With PBEsol, we obtain for the (010) facet of LaNi2Al5 intermetallic in Immm (7.0 Å thick film) an electron work function of 3.90 eV.
Calculations on PbCdSn2SeS3 in Cm with LDA yield a harmonic mean of the directional hole effective masses of 0.185 m_e.
Calculations on La6SbAs5 in C2/m with PET-OMAD-S (machine-learned potential) yield a bulk elastic modulus of 62 GPa.
Calculations on Si at the Ge position (SiGe) in DyNi2Ge2 (dysprosium nickel germanide) in I4/mmm (with 25% silicon) with PBEsol+SOC yield a density of states N(E) averaged over approximately E_F ± 0.4 eV of 1.533 states/eV per atom, a net magnetic moment of the simulation cell (spin only) of 9.555 μB, a maximum spin magnetic moment on a single atom of 4.596 μB and a maximum magnitude of the site-projected orbital moment of 2.771 μB.
Calculations on the (001) facet of Rh2Pd13 intermetallic in P-1 (7.6 Å thick film) with r²SCAN yield a calculated bandgap of 0.00 eV.
With PBEsol, we obtain for FePdNi3 intermetallic in P-1 a cell volume per atom of 11.5 A^3/atom.
With PBEsol, we obtain for As at the C position (AsC) in BaNCOI in Pnma (1 out of 8) a substitutional energy of 2.89 eV.
With r²SCAN, we obtain for the (110) facet of Zr4PdAg intermetallic in P4/mmm (9.3 Å thick film) a specific surface energy of 1.82 J/m².
Calculations on MnAl intermetallic in Pm-3m with EV93 yield a density of states N(E) averaged over approximately E_F ± 0.4 eV of 0.803 states/eV per atom, a degree of spin polarisation around E_F of -25.90 % and a maximum spin magnetic moment on a single atom of 2.892 μB. Measurements on MnAl (τ, P4/mmm) find an ordered moment of 1.94 μB (for Mn).
With r²SCAN, we obtain for the (110) facet of Sr3In4Ge2 (strontium indium germanide) in C2/m (8.6 Å thick film) a density of states N(E) averaged over approximately E_F ± 0.2 eV of 0.374 states/eV per atom.
With r2SCAN+rVV10, we obtain for a freestanding sheet of ThNAt in P4/nmm (1-layer slab) an EA of 2.82 eV.
Calculations on a (110)-oriented film of Zr3AlN (zirconium aluminum nitride) (≈10 Å thick, Al → Ga substitution at the outermost Al sites) with r²SCAN yield a density of states N(E) averaged over approximately E_F ± 0.2 eV of 0.781 states/eV per atom.
With LDA, we obtain for NiGaSnSiO6 in R3 a net magnetic moment μ of 0.18 Bohr magnetons per atom.
Calculations on the (11-20) facet of MgSc2MnO6 (magnesium scandium manganese oxide) in R-3 (10.5 Å thick film) with LDA yield a net magnetic moment μ of 0.30 Bohr magnetons per atom.
Calculations on beta-Ge3N4 with r²SCAN yield a lattice parameter a of 8.043 Å and a c of 3.080 Å. Experiment gives it a = 8.032, c = 3.078 Å (β).
Calculations on MgAlGaGeN4 in Ima2 with LC-ωPBE yield a calculated bandgap of 7.48 eV.